First-principles data

DFT-PBEsol gives an atomically thin sheet of PtZrS₂Se₂ (remark: doubtful) a conduction band minimum below the vacuum level of 4.77 eV. DFT (LDA) predicts that NbTaLi₂O₆ (#148) (uniaxially strained by +2.4% along [0001]) (remark: doubtful: the k-points may have missed a band edge, or a crossing of bands) has a computed electronic band gap of 2.85 eV. DFT-PBEsol gives Ge₄SSeTe₂ (#6) (-0.5% (010) biaxial strain) a largest Se–ligand distance in the first coordination shell of 3.121 Å. PW91 gives an atomically thin sheet of tin disulfide a conduction band minimum below the vacuum level of 5.31 eV.